- (-111) face of monoclinic-phase ZrO2 hydroxylated to 2.3 terminal and 2.3 bridging OH nm⁻² with 2.3 coadsorbed H2O nm⁻², C atom (in C2H6In; bonded to 3 H and In; one of 2 alike) of the adsorbed product of the step O-H* + InMe3 → O-InMe2* + CH4, adsorption density 0.75 nm⁻²: PBEsol ΔSCF on r2SCAN+rVV10 geometries (remark: not checked against measurements; the product may have lower forms) C 1s CLS (ref.: C bonded to 3 H and In in InMe3 gas) -0.66 eV
- β-Si3N4(0001) functionalized with 6.0 NH2 and 6.0 NH per square nanometer, reaction N-SiHCl2* + NH2 → N-SiCl2* + NH3 (hydrogen abstraction by a radical; following N-H* + SiHCl3 → N-SiHCl2* + HCl; the grafted Si is bonded to one NH of the surface), computational cell spanning 1.50 nm^2: r2SCAN+rVV10 highest occupied level of the slab relative to the vacuum level before the reaction -4.84 eV, slab LUMO energy relative to vacuum before the reaction step -0.80 eV, outward dipole moment of the cell at the transition state relative to the unreacted surface 0.20 e Å
- α-cristobalite SiO2(101) with 4.9 single silanols per nm², etch step (*O)3SiCl + H2O(g) → (*O)2SiCl(OH) + *OH (H2O breaking the Si-O back bond), 1.63 nm² cell: transition-state theory on HSE06-D3(BJ)//r2SCAN+rVV10 with a CCSD(T) cluster correction (remark: r2SCAN+rVV10 missed its lab check on barriers; a higher saddle may lie on the way) log10 of the rate constant in s⁻¹ for passage from the adsorbed state through the TS at 25 °C -20.6, log10 of the rate constant in s⁻¹ for passage from the adsorbed state through the TS at 250 °C -6.4, log10 of the rate constant in s⁻¹ for passage from the adsorbed state through the TS at 600 °C 1.2
- monoclinic HfO2 [P21/c, No. 14], F atom occupying an O lattice site next to a Sc atom occupying a Hf lattice site (F_O–Sc_Hf), charge -1, spin 1/2, on the O site with 3 Hf at a mean 2.08 Å, about C1 symmetry, nucleus: Sc with 6 O at 2.05 to 2.31 Å and 1 F at 2.19 Å, part of the defect, 4.21 Å from the atom with the most spin: DD-PBE0 on HSE06 geometries (remark: transition-metal guests' couplings missed their lab check) isotropic ⁴⁵Sc hyperfine coupling constant A_iso -0.17 MHz, b(⁴⁵Sc) (where A∥ = a + 2b) -0.09 MHz
- cadmium-doped InAlP2 (P-4m2) with [Cd_In] = 1.4×10²¹ cm⁻³ (12.5% of that sublattice), ordered alloy, periodic dopants in charge state q = 0, undoped lattice parameters from r2SCAN, w/o SOC: r2SCAN meta-GGA (remark: not checked against measurements) dopant-induced energy shift of the lowest-lying state split from the valence-band edge -0.476 eV, SW of the lowest VBM sublevel 7 %, doping-induced shift of the second-lowest VBM-derived level 0.152 eV, second-lowest-sublevel spectral weight of the split valence band edge Ev 92 %
- hexagonal Ta2AlC [P63/mmc, No. 194], Au atom occupying a Ta lattice site (Au_Ta): r2SCAN meta-GGA atomic magnetic moment of gold 0 μB, trace of the relaxation volume tensor 4.2 Å3, shortest gold-aluminum distance 2.48 Å, shortest gold-carbon distance 2.78 Å, shortest gold-tantalum distance 3.14 Å
- gas-phase reaction between Ga(C2H5)3 and atomic Br yielding Ga(C2H4)(C2H5)2 and HBr by abstraction: PBE0-D3(BJ)//ωB97X-D3(BJ) (remark: the same calculation in ωB97M-V missed its lab check on activation energies; the saddle lies below the separated products) enthalpy barrier at 298 K with respect to the free reactants on the doublet potential energy surface -12.4 kJ/mol
- amorphous indium tungsten zinc oxide (In:W:Zn = 3:1:2 in atomic ratio) with interstitial hydrogen, 155-atom supercell, sample 4: r2SCAN + transition-state theory (remark: a learned potential made the glass; the activation energy is too high, to judge by measurements on In-Ga-Zn oxides) activation energy of diffusion for the defect in the +1 charge state, 100–400 °C 1.49 eV, log10 of the pre-exponential factor of the diffusion coefficient in cm²/s, q = +1, from 100 to 400 °C -2.1